Crystal; Space group; Case; Functional; Remark; Result
gaseous RhCl(CO); -; -; ωB97M-V//ωB97X-D3(BJ); -; 2S + 1 of the lowest-energy spin state 3
dissociation of adsorbed W(CH₂)(CH₃)₅ into adsorbed W(CH₃)₅ and CH₂ on the Si-terminated (112) surface of tetragonal WSi₂; -; -; harmonic transition-state theory on optB88-vdW//rev-vdW-DF2; "the same calculation in rev-vdW-DF2 missed its lab check on barriers; the surface itself rearranges; the barrier may be far too high, as the path may not begin at the reactant's lowest pose; no saddle, as the path falls straight to the products"; "log10(k1/s⁻¹), forward step, T = 200 °C 6.3; log10(k1/s⁻¹), forward step, T = 300 °C 7.1; log10(k1/s⁻¹), forward step, T = 400 °C 7.6; log10 kb (s⁻¹ per site, unit coverages) at 300 °C 6.5"
gas-phase dissociative electron attachment e⁻ + InHMe → InMe + H⁻; -; -; CCSD(T)//ωB97X-D3(BJ); not checked against measurements; thermodynamic threshold energy at 0 K 0.60 eV
Ga and Lu co-doped wurtzite AlN (12.5% and 12.5% of cation sites, respectively); -; stress-free, one quasi-random Al36Ga6Lu6N48 cell; r2SCAN+rVV10; -; "volume per cation site 22.30 Å^3; c/a axial ratio 1.590; internal parameter u averaged over the cell 0.3833"
native oxide of Co metal (wurtzite CoO(0001) model, 5.7 bridging OH groups per nm²); -; reaction OH* + BuSH → SBu* + H2O (BuSH = butanethiol), 1.40 nm² cell; rev-vdW-DF2//r2SCAN+rVV10; "not checked against measurements; this method nearly closes the oxide's gap"; "reaction energy to the adsorbed products, relative to the separated reactants -1.15 eV; overall reaction energy, separated reactants to separated products -0.60 eV; byproduct desorption energy, E_des 0.55 eV"
Ir(111), with a quarter layer of O in fcc hollows (2×2); -; intact adsorbed SiH(NMe2)3, coverage 0.98 per nm²; r2SCAN on r2SCAN+rVV10 geometries; at best metastable, as a reacted form is lower; electron work function (EWF) with adsorbate 4.06 eV
wurtzite-type AlN with yttrium on 16.7% of the cation sites, segregated to every second (0001) plane; -; stress-free, Al40Y8N48 cell; r2SCAN+rVV10; -; "Q_Bader(Al), mean 2.49 e; Q_Bader(Y), mean 1.95 e; Q_Bader(N), mean -2.40 e"
first transition state in the aqueous cleavage of the Hf-O bond of Hf(OH)3-OZr(OH)3 (a cluster model of doped or mixed HfO2) by HF; -; "3 further explicit waters, etchant at 1 mol/L, a path on which the metal first binds the new group; at this point: Hf-F forms"; B3LYP-D4/C-PCM; -; "Hf(central)–O(leaving) bond length 2.119 Å; modulus of the imaginary frequency ωi 98 cm⁻¹; internuclear distance of the nascent Hf–F bond 2.996 Å; angle between the incoming and leaving groups at the reaction center 77 deg"
gaseous Hacac; -; name: acetylacetone (enol); binary-encounter-Bethe (BEB) theory on Hartree-Fock orbitals with an ωB97M-V threshold; not checked against measurements; "rate coefficient for ionization by electron impact (Maxwell–Boltzmann distribution, k_BT_e = 2 eV) 2.6e-16 m³/s; rate coefficient for ionization by electron impact (Maxwell–Boltzmann distribution, k_BT_e = 3 eV) 2e-15 m³/s; rate coefficient for ionization by electron impact (Maxwell–Boltzmann distribution, k_BT_e = 5 eV) 1.4e-14 m³/s; rate coefficient for ionization by electron impact (Maxwell–Boltzmann distribution, k_BT_e = 10 eV) 8e-14 m³/s"
4H-SiC(000-1):H; -; reaction SiH2(g) + H* → SiH3* (insertion in a surface bond) at a surface C atom, 0.98 nm² cell; RPBE//r2SCAN+rVV10; "not checked against measurements; a structure isn't fully relaxed"; "precursor-state adsorption energy before reaction (negative = bound) -0.04 eV; reaction energy relative to the separated reactants -2.21 eV"
subsurface H interstitial in Rh(111); -; the most weakly bound atom of an adsorbed layer of 10.6 H atoms/nm² (6 per cell), with the others left on the surface, most stable site 2.15 to 4.3 Å deep; r2SCAN+rVV10 on rescaled rev-vdW-DF2 geometries; "the same calculation in rev-vdW-DF2 missed its lab check on pure metals; the slab may have a lower magnetic state"; energy referenced to hydrogen adsorbed on the surface 0.83 eV
glassy HfO₂; -; one H2 molecule; transition-state theory on rev-vdW-DF2 on r2SCAN+rVV10 geometries; "not checked against measurements; a learned potential made the glass; for the intact gas, which may also react with the glass; uncertain by an order of magnitude or more; a real film may be far more permeable; in some cells the gas reacts beyond the saddle, or a lower path may be missing"; "log10 permeability in mol/(m s Pa) at 25 °C (dilute-gas limit, median of 5 cells) -50.5; log10 permeability in mol/(m s Pa) at 200 °C (dilute-gas limit, median of 5 cells) -37.0; log10 permeability in mol/(m s Pa) at 400 °C (dilute-gas limit, median of 5 cells) -30.1"
aq. reaction yielding SiH₃(NH₂) + P(O)(OH)₂(OB(OH)₂) from H₃PO₄ + B(OH)₂(NHSiH₃); -; undissociated molecules at 1 mol/L in pure water, no explicit solvent; ωB97M-V/C-PCM//B3LYP-D4; checked against only a few measurements; ΔrG(25 °C) -12.3 kJ mol⁻¹
interstitial N at the coincidence interface of tetragonal WSi2(110) with Si-terminated 3C-SiC(111); -; most stable site, one solute atom per 0.71 nm², matched at 4:9 surface cells, rotated by 0.2°, SiC strained by -1.7% and -2.5%; DFT (r2SCAN); an idealized interface, with no sites tried inside the SiC; "distance from the N solute to the nearest Si atom 1.72 Å; distance from the N solute to the nearest W atom 2.04 Å; net Bader charge of the N solute -2.28 e; Voronoi volume of the N solute 10.1 Å^3"
Si2N2O; Cmc21; F on O's site next to a vacancy of N, charge +1, spin 1/2, about C1 symmetry, nucleus: F with 1 Si at 1.66 Å, part of the defect, 3.23 Å from the atom with the most spin; PBEsol on HSE06 geometries; "this charge is never the stable one; in a test radical the isotropic part was over 25% off the all-electron value"; "isotropic ¹⁹F hyperfine coupling constant 119 MHz; axial component b of the fluorine-19 hyperfine interaction (A∥ = a_iso + 2b) 16.4 MHz"
Si(100)-(2×1), with one H on each dimer atom versus amorphous SiO2 with 4.1 OH per nm²; -; initial uptake of bis(ethylbenzene)molybdenum with no inhibitor, precursor at 10 Pa; transition-state theory on rev-vdW-DF2//r2SCAN+rVV10 (no better than guessing on published processes); "this method missed its lab check on sticking probabilities; first steps on ideal surfaces, not a film's selectivity; one patch of a glass that a learned potential made; the limits are for a further step that takes 1 s or no time; the slab has a lower form; this approach missed its lab check on selectivity; uptake on H-terminated Si is rough; uptake on SiO2 is rough"; "lower limit of the log10 uptake rate ratio (H-terminated Si/SiO₂) at 150 °C -15.1; lower limit of the log10 uptake rate ratio (H-terminated Si/SiO₂) at 250 °C -12.2; lower limit of the log10 uptake rate ratio (H-terminated Si/SiO₂) at 350 °C -10.2; upper bound on log10 of the ratio of the uptake rate on H-terminated Si to that on SiO₂ at 150 °C -5.6; upper bound on log10 of the ratio of the uptake rate on H-terminated Si to that on SiO₂ at 250 °C -1.8; upper bound on log10 of the ratio of the uptake rate on H-terminated Si to that on SiO₂ at 350 °C 0.7"